DFT results

compound  space group  system  method  remark  result
Sn4SbP2(10-11) surface  R-3m, rhombohedral  film thickness 7.0 Å  PBEsol  -  mean nearest-neighbor separation 2.701 Å; geometric slab thickness excluding atomic radii 5.989 Å; separation of the closest pair of atoms 2.593 Å
BaPd4Ge4  I4/m  (001) surface, 9.5 Å film  r²SCAN  -  mean nearest-neighbor separation 2.572 Å; geometric slab thickness excluding atomic radii 7.385 Å; separation of the closest pair of atoms 2.422 Å
Sc6O5(010) surface  C2/m, monoclinic  film thickness 14.1 Å  r²SCAN  -  mean nearest-neighbor separation 2.179 Å; geometric slab thickness excluding atomic radii 12.81 Å; separation of the closest pair of atoms 2.067 Å
Al2PSb  Pmc21  (010) surface, 14.2 Å film  HSE06  -  mean nearest-neighbor separation 2.451 Å; geometric slab thickness excluding atomic radii 12.38 Å; separation of the closest pair of atoms 2.393 Å
Ba2SrAg  R3m  (11-20) surface, 6.8 Å film  r²SCAN  -  mean nearest-neighbor separation 3.495 Å; geometric slab thickness excluding atomic radii 4.941 Å; separation of the closest pair of atoms 3.146 Å
SrGe2I6  C2/m, monoclinic  2D form, 2L  r2SCAN+rVV10  -  mean nearest-neighbor separation 3.032 Å; out-of-plane distance between the outermost atoms 10.83 Å; avg. interlayer spacing 7.049 Å
GaAl2B3N6(10-10) surface  P31m, trigonal  film thickness 12.8 Å  r²SCAN  -  mean nearest-neighbor separation 1.605 Å; geometric slab thickness excluding atomic radii 11.80 Å; separation of the closest pair of atoms 1.439 Å
TiHf2Mg2(110) surface  I4/mmm, tetragonal  film thickness 4.2 Å  r²SCAN  -  mean nearest-neighbor separation 2.847 Å; geometric slab thickness excluding atomic radii 2.049 Å; separation of the closest pair of atoms 2.717 Å
YLaGeSe(11-20) surface  R3m, rhombohedral  film thickness 6.3 Å  r²SCAN  -  mean nearest-neighbor separation 2.906 Å; geometric slab thickness excluding atomic radii 4.414 Å; separation of the closest pair of atoms 2.836 Å
InZr2N  -  film with its surfaces parallel to the (11-20) planes, ~10 Å thick, indexed on the ordered crystal's axes, outermost In replaced by Bi  PBEsol  -  mean nearest-neighbor separation 2.417 Å; out-of-plane distance between the outermost atoms 8.643 Å; first-neighbor distance from a substitutional site to the film's host atoms 3.212 Å
InSbSTe2  Pm  sheet, 2 layers  HSE06+D3  -  mean nearest-neighbor separation 2.729 Å; out-of-plane distance between the outermost atoms 17.16 Å; avg. interlayer spacing 10.07 Å
Mo3W2S6Se4  Cm, monoclinic  2D form, 2L  r2SCAN+D3(BJ)  -  mean nearest-neighbor separation 2.432 Å; out-of-plane distance between the outermost atoms 9.819 Å; avg. interlayer spacing 6.360 Å
MoTiC(110) surface  I41md, tetragonal  film thickness 4.5 Å  r²SCAN  -  mean nearest-neighbor separation 2.042 Å; geometric slab thickness excluding atomic radii 2.913 Å; separation of the closest pair of atoms 2.017 Å
CuRh5(101) surface  P4/mmm, tetragonal  film thickness 7.8 Å  r²SCAN  -  mean nearest-neighbor separation 2.569 Å; geometric slab thickness excluding atomic radii 6.721 Å; separation of the closest pair of atoms 2.540 Å
Zr2TiNbN4  P-6m2  (11-20) surface, 6.1 Å film  r²SCAN  -  mean nearest-neighbor separation 2.063 Å; geometric slab thickness excluding atomic radii 4.609 Å; separation of the closest pair of atoms 1.951 Å
Ni5Fe4  -  film with its surfaces parallel to the (100) planes, approx. thickness: 11 Å, orientation: {110} (parent cubic basis), substitution: Co for outermost Fe  PBEsol  -  mean nearest-neighbor separation 2.400 Å; out-of-plane distance between the outermost atoms 9.823 Å; first-neighbor distance from a substitutional site to the film's host atoms 2.363 Å
Zr3ZnIn2  P4/mmm  (110) surface, 4.4 Å film  r²SCAN  -  mean nearest-neighbor separation 2.911 Å; geometric slab thickness excluding atomic radii 2.383 Å; separation of the closest pair of atoms 2.698 Å
InAuMg  -  film with its surfaces parallel to the (110) planes, ≈9 Å thick, Au → Hg substitution at the outermost Au sites  PBEsol  -  mean nearest-neighbor separation 2.778 Å; out-of-plane distance between the outermost atoms 7.242 Å; first-neighbor distance from a substitutional site to the film's host atoms 2.829 Å
Ag2Pd(001) surface  I4/mmm, tetragonal  film thickness 11.8 Å  r²SCAN  -  mean nearest-neighbor separation 2.800 Å; geometric slab thickness excluding atomic radii 9.780 Å; separation of the closest pair of atoms 2.793 Å
Ir3Cr(111) surface  Pm-3m, cubic  film thickness 8.7 Å  PBEsol  -  mean nearest-neighbor separation 2.559 Å; geometric slab thickness excluding atomic radii 6.432 Å; separation of the closest pair of atoms 2.521 Å
manganese (Mn)  R-3m, rhombohedral  (10-11) slab, film thickness 10.6 Å  PBEsol  doubtful  mean nearest-neighbor separation 2.399 Å; geometric slab thickness excluding atomic radii 9.222 Å; separation of the closest pair of atoms 2.377 Å
Ir8Pd  I4/mmm  (100) surface, 8.1 Å film  r²SCAN  -  mean nearest-neighbor separation 2.605 Å; geometric slab thickness excluding atomic radii 6.548 Å; separation of the closest pair of atoms 2.564 Å
Ag8Sb(100) surface  I4/mmm, tetragonal  film thickness 13.0 Å  r²SCAN  -  mean nearest-neighbor separation 2.834 Å; geometric slab thickness excluding atomic radii 11.46 Å; separation of the closest pair of atoms 2.763 Å
MgSc3Ir2  P4/mmm  (110) surface, 8.8 Å film  r²SCAN  -  mean nearest-neighbor separation 2.727 Å; geometric slab thickness excluding atomic radii 7.061 Å; separation of the closest pair of atoms 2.612 Å